Calculations on triclinic AgCrOF4 in No. 2 with r2SCAN+U yield an Ag magnetic moment of -0.48 μB, a Cr magnetic moment of 1.71 μB and an O magnetic moment of -0.38 μB.